Simulation summary

Within MACE-MPA-0 (machine-learned potential), In2Ge2Te7 [C2/m] is found to have an arithmetic mean of the Voigt and Reuss shear moduli of 7.38 GPa, an aggregate Young's modulus Y (VRH) of 19.71 GPa, a polycrystalline Poisson's ratio ν (Hill average) of 0.336, a polycrystalline longitudinal sound velocity of 2.447 km/s, a v_t (polycrystal) of 1.216 km/s and a Θ_D (elastic) of 120.5 K.

Within MACE-MPA-0 (machine-learned potential), CuThSbO [P4/nmm] is found to have an arithmetic mean of the Voigt and Reuss shear moduli of 28.66 GPa, an aggregate Young's modulus Y (VRH) of 78.71 GPa, an elastic stiffness constant C11 of 169.5 GPa, an elastic stiffness constant C12 of 80.76 GPa, an elastic stiffness constant C13 of 78.14 GPa and an elastic stiffness constant C33 of 128.7 GPa.